Task: estimate the DFT (r2SCAN) result for the N_{i} defect in HfAs2 (Pnma, no. 62) (remark: in a cell of 24 atoms).
Answer: binding energy of one added N atom -1.52 eV and volume that one added N atom takes up 12.8 Å³